Simulation summary

hexagonal ditantalum nitride [No. 162], neutral N vacancy (site 1 of 2), 27 atoms per supercell; PBE; mean outward shift of the defect site's first shell of neighbours -0.004 Å; largest shift of a host atom 0.020 Å
NiB [Cmcm], (001) surface, 5.9 Å film; r2SCAN; work function 5.25 eV